Calculated properties

r2SCAN+rVV10+SOC run on Zn₃IrSc₄ (space group P4/mmm) finished: density of states within about 0.4 eV of the Fermi level = 0.560 states/eV per atom
DFT-LDA run on Mg4LaCu (space group P-62m), neutral Mg vacancy (next to 2 Cu, 2 La and 8 Mg), 54-atom cell finished: density of states within about 0.4 eV of the Fermi level = 0.631 states/eV per atom
AM05 run on Mo₅W₃N₄ (space group Pmm2), neutral W vacancy (VW) (site 1 of 3), 24-atom supercell finished: density of states within about 0.4 eV of the Fermi level = 0.555 states/eV per atom
DFT (PBEsol) run on Sn₂Al₃ZnCa₃ (space group P31m), In-on-Sn substitution (InSn), site fraction 1/12 finished: density of states within about 0.4 eV of the Fermi level = 0.362 states/eV per atom
DFT-LDA run on PbSi₅Ge₆ (space group P3m1), Bi-on-Ge substitution (BiGe) (site 2 of 6), site fraction 1/18 finished: density of states within about 0.4 eV of the Fermi level = 0.260 states/eV per atom
DFT (PBEsol) run on Si₇C₃Ge₄ (space group P1), Bi-on-Si substitution (BiSi) (site 6 of 7), site fraction 1/14 finished: density of states within about 0.4 eV of the Fermi level = 0.130 states/eV per atom
r2SCAN meta-GGA run on rock-salt CrN (space group Fm-3m), Hf substituting for Cr, 25% Hf (remark: not the ground state) finished: density of states within about 0.4 eV of the Fermi level = 0.204 states/eV per atom, spin polarisation near the Fermi level = 13.87 %, net spin moment of the cell = 8.729 μB, largest spin moment on one atom = 2.647 μB
SOGGA run on Al₅RuNbTi (space group P4/mmm) finished: density of states within about 0.4 eV of the Fermi level = 0.646 states/eV per atom
BLYP run on InAl₂Cu₃Ag₆ (space group C2/m) finished: density of states within about 0.4 eV of the Fermi level = 0.300 states/eV per atom
r2SCAN+SOC run on Ga₁₁ZnTi₄ (space group P4mm) finished: density of states within about 0.4 eV of the Fermi level = 0.287 states/eV per atom
HSE06+D3(BJ) run on 1T-ZrTe2 (space group P-3m1) finished: density of states within about 0.4 eV of the Fermi level = 0.179 states/eV per atom
HSE06 hybrid DFT run on AlAg₄Mg₃ (space group I4/mmm), Au-on-Mg substitution (AuMg) (14-fold site), doped with 6.67% gold finished: density of states within about 0.4 eV of the Fermi level = 0.217 states/eV per atom
r2SCAN+D3(BJ)-ATM run on Ti4Si3Ge (space group P2/m), neutral Ge vacancy, 32-atom cell finished: density of states within about 0.4 eV of the Fermi level = 0.609 states/eV per atom
r2SCAN meta-GGA run on PtTi₂ScN (space group I4/mcm), neutral Pt vacancy (VPt), 30-atom supercell finished: density of states within about 0.4 eV of the Fermi level = 0.551 states/eV per atom
r2SCAN meta-GGA run on Cu₄PtTa (space group F-43m), Zn-on-Cu substitution (ZnCu), site fraction 1/16 finished: density of states within about 0.4 eV of the Fermi level = 0.396 states/eV per atom
HSE03 run on NiIr₅La₈ (space group I-4), neutral Ir vacancy (VIr) (site 1 of 2), 28-atom supercell finished: density of states within about 0.4 eV of the Fermi level = 0.512 states/eV per atom